- H-covered Si(001)-2×1 with unrebonded SB steps, reaction PH3(g) + H* → PH2* + H2(g) (exchange with a surface group; the two bonds swap partners) at a surface Si atom at a step's edge, periodic surface cell, 4.73 nm²: HSE06-D3(BJ)//r²SCAN+rVV10 (remark: not checked against measurements) adsorption energy before reaction (negative if bound) -0.30 eV, reaction energy (from the separated reactants to the separated products) -0.22 eV, reaction energy (from the separated reactants to the adsorbed products, before desorption) -0.27 eV, desorption energy of the gaseous product 0.06 eV
- (101)-oriented α-cristobalite SiO2 with 4.9 single surface silanol groups per square nanometer, etch step (*O)SiF3 + CF4(g) → *OCF3 + SiF4(g) (CF4 breaking the last Si-O back bond; once the site has reacted with 2 HF), supercell cross-section 1.63 nm²: r²SCAN+rVV10 (remark: not checked against measurements) adsorption energy before reaction (negative if bound) -0.25 eV, reaction energy (from the separated reactants to the separated products) -0.06 eV, reaction energy (from the separated reactants to the adsorbed products, before desorption) -0.25 eV, desorption energy of the gaseous product 0.18 eV
- hydrogen-passivated (2×1) reconstruction of the silicon (001) surface, outside the reaction site, reaction NH3(g) → NH2* + H* (dissociative adsorption; NH2 goes to the Si atom and H to the Ge atom) at the two atoms of one dimer (bare Si and bare Ge), periodic surface cell, 2.36 nm²: ωB97M-V//r²SCAN+rVV10 with a CCSD(T) cluster correction (remark: not checked against measurements) adsorption energy before reaction (negative if bound) -1.46 eV, reaction energy (from the separated reactants to the product) -2.12 eV